Relaxed structures from a DFT study of Zr at the coincidence interface of Ru(0001) with N-terminated TiN(111)

They can include metastable forms and reference structures, such as a clean host or a free molecule. Learned potentials proposed many of the starting structures, and made any amorphous part.

A periodic cell (N52Ru95Ti39Zr), relaxed in r2SCAN with the first 42 atoms held:
187
Lattice="10.8172 0 0 -5.4086 9.368 0 0 0 21.232" pbc="T T T"
Ti 9.142 0.447 17.533
Ti 2.053 4.12 17.533
Ti -0.006 6.266 17.526
Ti 2.904 6.96 17.526
Ti -2.039 8.423 17.533
Ti 0.849 9.133 17.526
Ti 4.146 1.973 17.613
Ti 7.047 2.635 17.568
Ti -0.863 3.334 17.613
Ti 4.995 4.84 17.568
Ti -2.886 5.515 17.568
Ti 5.872 7.684 17.613
Ti 1.249 1.207 17.658
N 6.658 4.33 18.434
N 5.812 1.442 18.498
N 8.687 2.13 18.496
N 3.737 3.673 18.496
N -1.236 5.042 18.498
N 4.58 6.506 18.498
N -3.269 7.188 18.496
N 1.652 5.78 18.646
N -0.401 7.94 18.646
N 2.496 8.638 18.646
N 2.963 0.699 18.653
N 0.832 2.946 18.653
N 5.36 9.345 18.653
Ru 1.287 4.35 20.306
Ru -1.457 8.971 20.306
Ru 3.917 9.037 20.306
Ru 2.669 1.918 20.371
Ru 5.381 1.933 20.412
Ru 8.085 2.048 20.424
Ru -0.076 2.082 20.371
Ru 3.967 4.235 20.424
Ru 6.658 4.33 20.426
Ru -1.445 4.423 20.412
Ru 2.571 6.641 20.393
Ru 5.22 6.634 20.412
Ru -2.897 6.708 20.424
Ru -0.116 6.714 20.393
Ru -4.254 8.991 20.371
Ru 1.291 9.004 20.393
Ru 2.593 0.434 1.208
Ru 5.297 0.431 1.223
Ru 8.013 0.446 1.209
Ru -0.104 0.452 1.207
Ru -1.438 2.793 1.234
Ru 1.261 2.784 1.205
Ru 3.951 2.769 1.24
Ru 6.661 2.791 1.247
Ru -2.814 5.128 1.244
Ru -0.086 5.124 1.217
Ru 2.604 5.122 1.209
Ru 5.307 5.12 1.247
Ru -4.174 7.482 1.236
Ru -1.459 7.473 1.209
Ru 1.249 7.47 1.205
Ru 3.95 7.486 1.229
Ru -0.096 2.028 3.349
Ru 8.013 2.029 3.346
Ru -1.453 4.376 3.346
Ru 1.258 4.366 3.334
Ru -2.808 6.704 3.345
Ru -0.104 6.708 3.332
Ru 2.604 6.707 3.34
Ru -1.456 9.042 3.337
Ru 1.255 9.049 3.348
Ru 3.951 9.053 3.339
Ru 2.606 2.017 3.354
Ru 5.315 2.018 3.356
Ru 3.959 4.364 3.361
Ru 6.661 4.363 3.355
Ru 5.298 6.704 3.356
Ru -4.165 9.049 3.362
Ru -0.094 0.482 5.488
Ru 2.608 0.49 5.493
Ru 5.308 0.485 5.515
Ru 7.997 0.489 5.492
Ru -1.454 2.823 5.478
Ru 1.252 2.826 5.488
Ru 3.95 2.837 5.501
Ru 6.65 2.833 5.499
Ru -2.803 5.163 5.492
Ru -0.1 5.167 5.504
Ru 2.606 5.168 5.496
Ru 5.31 5.17 5.498
Ru -4.144 7.513 5.482
Ru -1.445 7.511 5.501
Ru 1.248 7.517 5.494
Ru 3.958 7.514 5.542
Ru -0.099 2.069 7.582
Ru 2.603 2.066 7.604
Ru 5.302 2.074 7.628
Ru 7.993 2.077 7.616
Ru -1.459 4.401 7.636
Ru 1.254 4.402 7.596
Ru 3.977 4.442 7.641
Ru -2.791 6.713 7.614
Ru -0.088 6.746 7.633
Ru 5.326 6.741 7.629
Ru 2.599 6.761 7.63
Ru -4.145 9.085 7.594
Ru -1.46 9.085 7.603
Ru 3.954 9.113 7.598
Ru 6.66 4.41 7.662
Ru 1.261 9.08 7.657
Ru -0.01 0.504 9.638
Ru 1.199 2.841 9.647
Ru 2.636 0.54 9.657
Ru 5.307 0.574 9.679
Ru 7.944 0.576 9.728
Ru -1.479 2.755 9.669
Ru 3.896 2.949 9.683
Ru 6.577 2.857 9.721
Ru -0.114 5.162 9.691
Ru 2.513 5.199 9.675
Ru -3.986 7.536 9.672
Ru -1.392 7.555 9.677
Ru 1.205 7.556 9.744
Ru -2.736 5.155 9.779
Ru 5.323 5.253 9.797
Zr 3.975 7.641 9.998
N 6.649 4.308 11.346
N 2.529 8.57 11.437
N 5.852 1.364 11.507
N 8.743 2.078 11.518
N -1.234 5.039 11.461
N 1.683 5.731 11.512
N -0.377 7.881 11.477
N 2.899 0.653 11.635
N 0.855 2.859 11.624
N 3.741 3.524 11.614
N 4.574 6.396 11.606
N -3.368 7.2 11.584
N 5.28 9.245 11.569
Ti 4.585 0.179 12.534
Ti -0.409 1.641 12.476
Ti 2.501 2.336 12.518
Ti 5.437 3.026 12.483
Ti 8.355 3.81 12.473
Ti 0.421 4.549 12.537
Ti 6.232 5.949 12.52
Ti -1.675 6.721 12.516
Ti -3.806 8.854 12.495
Ti 7.516 0.894 12.559
Ti 3.315 5.202 12.551
Ti 1.249 7.4 12.588
Ti 4.146 8.136 12.778
N 7.073 2.62 13.806
N -0.845 3.328 13.823
N 5.007 4.767 13.846
N -2.906 5.482 13.808
N -0.007 6.211 13.824
N -2.075 8.382 13.848
N 0.835 9.097 13.83
N 9.154 0.458 13.876
N 1.235 1.165 13.879
N 4.169 1.894 13.854
N 2.068 4.049 13.866
N 2.9 6.917 13.87
N 5.835 7.654 13.876
Ti 5.821 1.395 15.037
Ti 8.739 2.12 15.026
Ti 6.667 4.287 15.011
Ti -1.237 5.029 15.029
Ti 1.671 5.766 15.046
Ti -3.329 7.187 15.036
Ti -0.401 7.887 15.038
Ti 2.919 0.695 15.065
Ti 0.818 2.862 15.066
Ti 3.743 3.575 15.056
Ti 4.564 6.467 15.081
Ti 2.462 8.616 15.078
Ti 5.415 9.352 15.095
N 7.491 0.949 16.246
N 5.408 3.101 16.214
N 8.328 3.828 16.21
N 6.249 5.988 16.22
N -1.662 6.717 16.236
N 4.576 0.227 16.253
N -0.403 1.675 16.293
N 2.487 2.377 16.284
N 0.411 4.549 16.254
N 3.32 5.262 16.251
N 1.239 7.433 16.273
N 4.16 8.155 16.272
N -3.744 8.889 16.29

A periodic cell (N52Ru95Ti39Zr), relaxed in r2SCAN with the first 42 atoms held:
187
Lattice="10.8172 0 0 -5.4086 9.368 0 0 0 21.232" pbc="T T T"
Ti 9.142 0.447 17.533
Ti 2.053 4.12 17.533
Ti -0.006 6.266 17.526
Ti 2.904 6.96 17.526
Ti -2.039 8.423 17.533
Ti 0.849 9.133 17.526
Ti 4.146 1.973 17.613
Ti 7.047 2.635 17.568
Ti -0.863 3.334 17.613
Ti 4.995 4.84 17.568
Ti -2.886 5.515 17.568
Ti 5.872 7.684 17.613
Ti 1.249 1.207 17.658
N 6.658 4.33 18.434
N 5.812 1.442 18.498
N 8.687 2.13 18.496
N 3.737 3.673 18.496
N -1.236 5.042 18.498
N 4.58 6.506 18.498
N -3.269 7.188 18.496
N 1.652 5.78 18.646
N -0.401 7.94 18.646
N 2.496 8.638 18.646
N 2.963 0.699 18.653
N 0.832 2.946 18.653
N 5.36 9.345 18.653
Ru 1.287 4.35 20.306
Ru -1.457 8.971 20.306
Ru 3.917 9.037 20.306
Ru 2.669 1.918 20.371
Ru 5.381 1.933 20.412
Ru 8.085 2.048 20.424
Ru -0.076 2.082 20.371
Ru 3.967 4.235 20.424
Ru 6.658 4.33 20.426
Ru -1.445 4.423 20.412
Ru 2.571 6.641 20.393
Ru 5.22 6.634 20.412
Ru -2.897 6.708 20.424
Ru -0.116 6.714 20.393
Ru -4.254 8.991 20.371
Ru 1.291 9.004 20.393
Ru -0.107 0.438 1.208
Ru 2.594 0.419 1.208
Ru 5.294 0.412 1.217
Ru 8.013 0.428 1.208
Ru -1.44 2.777 1.239
Ru 1.259 2.767 1.208
Ru 3.951 2.752 1.239
Ru -0.085 5.109 1.217
Ru 2.599 5.107 1.208
Ru -4.175 7.463 1.239
Ru -1.459 7.456 1.208
Ru 1.248 7.453 1.208
Ru 3.945 7.47 1.217
Ru 6.661 2.777 1.251
Ru -2.816 5.111 1.251
Ru 5.309 5.104 1.251
Ru 5.301 1.979 3.342
Ru 8.022 1.992 3.344
Ru -1.446 4.332 3.342
Ru 1.254 4.33 3.338
Ru 3.951 4.316 3.345
Ru -2.819 6.68 3.344
Ru -0.104 6.673 3.341
Ru 2.599 6.671 3.341
Ru 5.298 6.678 3.342
Ru -1.457 9.008 3.338
Ru 1.251 9.013 3.341
Ru 3.949 9.017 3.337
Ru -0.1 1.992 3.355
Ru 2.603 1.982 3.356
Ru 6.657 4.33 3.384
Ru -4.166 9.014 3.355
Ru -0.104 0.423 5.493
Ru 2.602 0.431 5.493
Ru 5.299 0.43 5.514
Ru 8.007 0.42 5.501
Ru 6.652 2.738 5.469
Ru -1.465 2.772 5.5
Ru 1.243 2.771 5.494
Ru 3.957 2.774 5.5
Ru -2.78 5.124 5.471
Ru -0.104 5.107 5.514
Ru 2.593 5.115 5.501
Ru 5.278 5.131 5.47
Ru -4.161 7.446 5.501
Ru -1.451 7.456 5.501
Ru 1.247 7.453 5.514
Ru 3.955 7.457 5.514
Ru -0.108 1.983 7.603
Ru 2.598 1.993 7.604
Ru 8.02 1.96 7.64
Ru 1.254 4.334 7.625
Ru 3.921 4.334 7.641
Ru -2.792 6.696 7.639
Ru -4.156 9.012 7.603
Ru -1.457 9.006 7.625
Ru 3.944 9.017 7.626
Ru 5.279 1.953 7.665
Ru -1.415 4.325 7.664
Zr 6.655 4.33 7.694
Ru -0.102 6.664 7.652
Ru 2.604 6.679 7.652
Ru 5.285 6.71 7.665
Ru 1.238 9.015 7.652
Ru -0.073 0.381 9.658
Ru 5.285 0.439 9.723
Ru 7.994 0.364 9.7
Ru 2.623 0.476 9.658
Ru -1.491 2.665 9.687
Ru 1.192 2.765 9.658
Ru 3.88 2.85 9.687
Ru -0.111 5.088 9.722
Ru 2.549 5.154 9.699
Ru -4.056 7.474 9.687
Ru -1.399 7.473 9.698
Ru 1.244 7.452 9.725
Ru 3.97 7.462 9.725
Ru 6.606 2.682 9.945
Ru -2.713 5.107 9.942
Ru 5.253 5.199 9.946
N 6.659 4.328 11.28
N 5.827 1.426 11.496
N -1.227 5.064 11.497
N 1.654 5.791 11.486
N 4.56 6.504 11.498
N -0.389 7.937 11.482
N 2.489 8.631 11.483
N 10.785 0.022 11.632
N 2.919 0.69 11.632
N 8.776 2.182 11.582
N 0.864 2.912 11.632
N 3.741 3.57 11.582
N -3.355 7.239 11.58
Ti 7.526 0.957 12.534
Ti -0.393 1.715 12.507
Ti 2.511 2.377 12.508
Ti 5.407 3.082 12.55
Ti 8.366 3.871 12.548
Ti 3.306 5.266 12.533
Ti 6.208 6.04 12.547
Ti -1.668 6.769 12.535
Ti -3.775 8.9 12.507
Ti 4.594 0.223 12.568
Ti 0.434 4.597 12.567
Ti 1.251 7.454 12.583
Ti 4.134 8.173 12.568
N 7.072 2.656 13.817
N 5.002 4.811 13.817
N -2.914 5.526 13.816
N -0.005 6.253 13.834
N 2.917 6.966 13.835
N 0.839 9.14 13.835
N 9.156 0.478 13.859
N 1.25 1.208 13.9
N 4.168 1.936 13.854
N -0.839 3.37 13.855
N 2.074 4.093 13.859
N 5.831 7.685 13.854
N -2.071 8.42 13.859
Ti 5.827 1.43 15.046
Ti 8.727 2.162 15.041
Ti 3.746 3.624 15.041
Ti 6.659 4.33 15.02
Ti -1.233 5.061 15.046
Ti 1.672 5.799 15.045
Ti 4.563 6.5 15.046
Ti -3.315 7.206 15.041
Ti -0.394 7.914 15.045
Ti 2.471 8.646 15.046
Ti 2.923 0.734 15.075
Ti 0.822 2.894 15.075
Ti -5.406 9.363 15.075
N 7.496 0.962 16.245
N 5.406 3.126 16.218
N 8.327 3.848 16.218
N 3.322 5.29 16.244
N 6.242 6.017 16.217
N -1.66 6.741 16.244
N 4.58 0.247 16.258
N -0.402 1.685 16.287
N 2.488 2.398 16.287
N 0.417 4.572 16.257
N 1.25 7.453 16.269
N 4.161 8.172 16.258
N -3.747 8.908 16.287

A slab (N52Ru96Ti39Zr), relaxed in r2SCAN with the first 42 atoms held:
188
Lattice="10.8172 0 0 -5.4086 9.368 0 0 0 32.32" pbc="T T F"
Ti 9.144 0.447 12.426
Ti 2.055 4.119 12.426
Ti -0.004 6.265 12.419
Ti 2.906 6.959 12.419
Ti -2.037 8.423 12.426
Ti 0.85 9.132 12.419
Ti 4.148 1.972 12.506
Ti 7.049 2.635 12.461
Ti -0.861 3.333 12.506
Ti 4.997 4.84 12.461
Ti -2.885 5.514 12.461
Ti 5.874 7.683 12.506
Ti 1.251 1.207 12.551
N 6.66 4.33 13.327
N 5.814 1.442 13.391
N 8.689 2.129 13.389
N 3.739 3.672 13.389
N -1.234 5.041 13.391
N 4.582 6.506 13.391
N -3.267 7.187 13.389
N 2.965 0.698 13.546
N 0.834 2.946 13.546
N 1.654 5.78 13.539
N -0.399 7.939 13.539
N 2.498 8.637 13.539
N 5.362 9.345 13.546
Ru 1.289 4.349 15.199
Ru -1.455 8.971 15.199
Ru 3.919 9.037 15.199
Ru 2.671 1.917 15.264
Ru 5.382 1.933 15.306
Ru 8.087 2.047 15.318
Ru -0.074 2.081 15.264
Ru 3.969 4.234 15.318
Ru 6.66 4.33 15.319
Ru -1.444 4.422 15.306
Ru 2.573 6.64 15.287
Ru 5.222 6.634 15.306
Ru -2.895 6.707 15.318
Ru -0.114 6.713 15.287
Ru -4.252 8.99 15.264
Ru 1.293 9.004 15.287
Zr -2.086 8.424 5.266
N 2.937 0.622 6.404
N -3.247 7.296 6.399
N -0.527 7.968 6.389
N 0.026 0.001 6.54
N 5.805 1.437 6.53
N 8.742 2.167 6.481
N 0.856 2.872 6.489
N 3.733 3.594 6.479
N 6.659 4.358 6.477
N -1.248 5.07 6.529
N 1.658 5.785 6.471
N 4.601 6.495 6.476
N 2.478 8.644 6.473
Ti 3.333 5.296 7.249
Ti 7.504 0.969 7.269
Ti -0.424 1.706 7.288
Ti 2.502 2.424 7.296
Ti 5.41 3.157 7.267
Ti 8.313 3.833 7.272
Ti 0.446 4.555 7.272
Ti 6.233 6.009 7.281
Ti 1.26 7.446 7.277
Ti 4.137 8.166 7.27
Ti 4.662 0.332 7.52
Ti -1.63 6.61 7.506
Ti -3.863 8.934 7.528
N 2.079 4.081 8.742
N 5.001 4.811 8.736
N -2.919 5.547 8.746
N 0.008 6.261 8.736
N 2.914 6.975 8.723
N 0.828 9.122 8.736
N 9.146 0.488 8.771
N 1.264 1.207 8.774
N 4.144 1.931 8.751
N 7.086 2.664 8.764
N -0.822 3.35 8.773
N 5.837 7.69 8.756
N -2.08 8.422 8.834
Ti 8.739 2.156 9.922
Ti 0.833 2.852 9.947
Ti 3.762 3.606 9.91
Ti 6.685 4.349 9.894
Ti 1.651 5.767 9.901
Ti 4.564 6.539 9.908
Ti 2.453 8.665 9.904
Ti 10.803 0.007 9.985
Ti 2.921 0.72 10.004
Ti 5.827 1.448 9.959
Ti -1.212 5.028 9.951
Ti -3.303 7.233 9.98
Ti -0.419 7.929 9.965
N 7.501 0.964 11.134
N 5.407 3.138 11.108
N 8.328 3.841 11.112
N 0.432 4.565 11.145
N 3.325 5.294 11.11
N 6.234 6.015 11.103
N -1.656 6.723 11.143
N 1.26 7.446 11.138
N 4.15 8.168 11.144
N 4.588 0.252 11.162
N -0.408 1.692 11.182
N 2.498 2.409 11.173
N -3.758 8.905 11.194
Ru -0.103 0.439 17.336
Ru 2.596 0.419 17.337
Ru 5.296 0.415 17.346
Ru 8.018 0.431 17.336
Ru 1.263 2.766 17.336
Ru -0.083 5.107 17.346
Ru 2.604 5.105 17.336
Ru -1.459 7.456 17.336
Ru 1.252 7.453 17.333
Ru 3.95 7.47 17.345
Ru -1.435 2.776 17.364
Ru 3.953 2.75 17.364
Ru 6.666 2.775 17.374
Ru -2.812 5.112 17.373
Ru 5.311 5.103 17.373
Ru -4.171 7.465 17.364
Ru -0.093 1.992 19.491
Ru 2.608 1.981 19.491
Ru 5.317 1.984 19.484
Ru 8.019 1.994 19.485
Ru -1.45 4.338 19.484
Ru 1.26 4.327 19.471
Ru 3.962 4.323 19.485
Ru 6.663 4.33 19.495
Ru -2.809 6.673 19.484
Ru -0.101 6.672 19.466
Ru 2.608 6.67 19.466
Ru 5.304 6.668 19.484
Ru -4.161 9.016 19.49
Ru -1.455 9.01 19.472
Ru 1.256 9.017 19.465
Ru 3.958 9.021 19.47
Ru -0.098 0.427 21.64
Ru 2.608 0.427 21.64
Ru 5.312 0.425 21.637
Ru 8.016 0.425 21.632
Ru -1.447 2.77 21.634
Ru 1.255 2.772 21.64
Ru 3.958 2.769 21.634
Ru 6.664 2.769 21.639
Ru -2.8 5.114 21.639
Ru -0.095 5.115 21.637
Ru 2.604 5.114 21.632
Ru 5.309 5.113 21.639
Ru -4.155 7.456 21.634
Ru -1.446 7.457 21.632
Ru 1.255 7.455 21.626
Ru 3.956 7.456 21.636
Ru -0.097 1.989 23.771
Ru 2.607 1.99 23.77
Ru 5.311 1.99 23.768
Ru 8.017 1.989 23.768
Ru -1.448 4.332 23.768
Ru 1.255 4.332 23.766
Ru 3.958 4.331 23.768
Ru 6.664 4.332 23.77
Ru -2.801 6.675 23.768
Ru -0.097 6.675 23.767
Ru 2.606 6.673 23.767
Ru 5.311 6.674 23.768
Ru -4.154 9.016 23.77
Ru -1.449 9.016 23.766
Ru 1.256 9.015 23.767
Ru 3.959 9.016 23.766
Ru -0.094 0.429 25.817
Ru 2.609 0.43 25.816
Ru 5.316 0.427 25.814
Ru 8.017 0.427 25.814
Ru -1.447 2.772 25.813
Ru 1.256 2.771 25.816
Ru 3.961 2.77 25.813
Ru 6.666 2.77 25.812
Ru -2.799 5.114 25.812
Ru -0.095 5.117 25.814
Ru 2.608 5.114 25.813
Ru 5.312 5.113 25.812
Ru -4.153 7.455 25.813
Ru -1.446 7.456 25.814
Ru 1.257 7.455 25.811
Ru 3.958 7.454 25.814

A slab (N52Ru95Ti39Zr), relaxed in r2SCAN with the first 42 atoms held:
187
Lattice="10.8172 0 0 -5.4086 9.368 0 0 0 32.32" pbc="T T F"
Ti 9.144 0.447 12.426
Ti 2.055 4.119 12.426
Ti -0.004 6.265 12.419
Ti 2.906 6.959 12.419
Ti -2.037 8.423 12.426
Ti 0.85 9.132 12.419
Ti 4.148 1.972 12.506
Ti 7.049 2.635 12.461
Ti -0.861 3.333 12.506
Ti 4.997 4.84 12.461
Ti -2.885 5.514 12.461
Ti 5.874 7.683 12.506
Ti 1.251 1.207 12.551
N 6.66 4.33 13.327
N 5.814 1.442 13.391
N 8.689 2.129 13.389
N 3.739 3.672 13.389
N -1.234 5.041 13.391
N 4.582 6.506 13.391
N -3.267 7.187 13.389
N 2.965 0.698 13.546
N 0.834 2.946 13.546
N 1.654 5.78 13.539
N -0.399 7.939 13.539
N 2.498 8.637 13.539
N 5.362 9.345 13.546
Ru 1.289 4.349 15.199
Ru -1.455 8.971 15.199
Ru 3.919 9.037 15.199
Ru 2.671 1.917 15.264
Ru 5.382 1.933 15.306
Ru 8.087 2.047 15.318
Ru -0.074 2.081 15.264
Ru 3.969 4.234 15.318
Ru 6.66 4.33 15.319
Ru -1.444 4.422 15.306
Ru 2.573 6.64 15.287
Ru 5.222 6.634 15.306
Ru -2.895 6.707 15.318
Ru -0.114 6.713 15.287
Ru -4.252 8.99 15.264
Ru 1.293 9.004 15.287
N 0.007 0.008 6.517
N 2.911 0.729 6.515
N 5.824 1.448 6.505
N 8.743 2.166 6.507
N 0.835 2.884 6.516
N 3.744 3.607 6.507
N 6.66 4.33 6.496
N -1.244 5.047 6.504
N 1.667 5.767 6.502
N 4.581 6.494 6.504
N -3.326 7.216 6.507
N -0.417 7.935 6.502
N 2.503 8.655 6.502
Ti 1.251 7.452 7.242
Ti 4.575 0.246 7.259
Ti 7.489 0.969 7.252
Ti -0.414 1.687 7.271
Ti 2.499 2.409 7.272
Ti 5.411 3.131 7.251
Ti 8.322 3.848 7.251
Ti 0.421 4.567 7.259
Ti 3.334 5.292 7.252
Ti 6.245 6.01 7.251
Ti -1.662 6.728 7.252
Ti 4.165 8.176 7.26
Ti -3.741 8.893 7.271
N 9.162 0.487 8.802
N 1.251 1.207 8.824
N 4.157 1.929 8.803
N 7.078 2.651 8.793
N -0.827 3.363 8.804
N 2.08 4.084 8.802
N 4.997 4.807 8.792
N -2.913 5.531 8.793
N 0.001 6.249 8.787
N 2.918 6.971 8.787
N 5.832 7.698 8.804
N -2.081 8.418 8.802
N 0.834 9.137 8.787
Ti 0.008 0.006 9.946
Ti 2.912 0.732 9.946
Ti 5.809 1.436 9.915
Ti 8.737 2.157 9.916
Ti 0.833 2.884 9.946
Ti 3.74 3.617 9.917
Ti 6.659 4.33 9.887
Ti -1.227 5.039 9.915
Ti 1.672 5.784 9.904
Ti 4.578 6.513 9.916
Ti -3.314 7.215 9.916
Ti -0.405 7.921 9.904
Ti 2.486 8.652 9.905
N 4.578 0.24 11.142
N 7.492 0.962 11.126
N 5.407 3.124 11.11
N 8.331 3.848 11.109
N 0.425 4.572 11.142
N 3.326 5.293 11.126
N 6.242 6.018 11.11
N -1.657 6.735 11.126
N 1.251 7.452 11.138
N 4.159 8.178 11.142
N -0.404 1.688 11.176
N 2.495 2.399 11.176
N -3.747 8.902 11.176
Ru -0.106 0.437 17.334
Ru 2.593 0.417 17.334
Ru 5.296 0.413 17.346
Ru 8.015 0.429 17.336
Ru 1.26 2.766 17.338
Ru -0.087 5.107 17.348
Ru 2.604 5.102 17.336
Ru -1.46 7.456 17.337
Ru 1.249 7.455 17.335
Ru 3.948 7.468 17.348
Ru -1.436 2.778 17.365
Ru 3.951 2.752 17.365
Ru 6.663 2.775 17.384
Ru -2.812 5.112 17.373
Ru 5.307 5.102 17.372
Ru -4.175 7.465 17.363
Ru -0.097 1.993 19.488
Ru 2.602 1.982 19.487
Ru 5.312 1.983 19.483
Ru 8.015 1.993 19.483
Ru -1.455 4.338 19.494
Ru 1.256 4.328 19.475
Ru 3.958 4.322 19.496
Ru 6.659 4.33 19.493
Ru -2.812 6.672 19.481
Ru -0.104 6.671 19.469
Ru 2.602 6.667 19.47
Ru 5.297 6.666 19.481
Ru -4.166 9.015 19.491
Ru -1.458 9.007 19.468
Ru 1.251 9.016 19.477
Ru 3.951 9.018 19.469
Ru -0.106 0.426 21.631
Ru 2.603 0.426 21.63
Ru 5.31 0.424 21.629
Ru 8.005 0.424 21.625
Ru -1.456 2.774 21.627
Ru 1.248 2.774 21.635
Ru 3.954 2.77 21.627
Ru -2.805 5.108 21.631
Ru -0.103 5.112 21.645
Ru 2.6 5.11 21.64
Ru 5.301 5.107 21.632
Ru -4.162 7.454 21.626
Ru -1.451 7.454 21.628
Ru 1.248 7.456 21.635
Ru 3.947 7.452 21.631
Ru 6.658 2.768 21.667
Ru -2.808 6.676 23.749
Ru 5.302 6.676 23.748
Ru -1.459 9.012 23.747
Ru 3.953 9.012 23.747
Ru -0.102 1.987 23.751
Ru 2.595 1.986 23.75
Ru 5.309 1.99 23.772
Ru 8.004 1.99 23.77
Ru -1.467 4.324 23.787
Ru 1.247 4.33 23.77
Ru 3.962 4.322 23.788
Ru 6.656 4.324 23.776
Ru -0.104 6.672 23.77
Ru 2.598 6.671 23.77
Ru -4.162 9.015 23.759
Ru 1.247 9.026 23.785
Ru 5.265 0.347 25.826
Ru 8.05 0.346 25.826
Ru -0.124 0.438 25.797
Ru 2.621 0.439 25.797
Ru -1.367 2.773 25.825
Ru 1.247 2.773 25.818
Ru 3.863 2.771 25.826
Ru -0.128 5.099 25.828
Ru 2.623 5.098 25.827
Ru -2.758 5.188 25.825
Ru 5.258 5.187 25.825
Ru -4.161 7.43 25.794
Ru 3.945 7.449 25.816
Ru -1.45 7.451 25.814
Ru 1.249 7.481 25.825
Zr 6.654 2.769 26.184
